DFT results

- trigonal LaAuZnBi₂ in P3m1, No. 156: r²SCAN energy of formation -0.52 eV per atom
- orthorhombic Pt₂CuSi in Fmmm, No. 69: PET-OMat-S (machine-learned potential) volume 14.0 Å³ per atom
- RbKCuAs in P21/m: HSE (remark: doubtful) hole mass (harmonic mean over directions) 2.421 m_e
- monoclinic BaSrMgGa₂P₄ in Cm, No. 8: r²SCAN calculated band gap 0.50 eV